* PtTe (P6_3mc): r2SCAN+D4 magnetic moment 0.00 μ_B/atom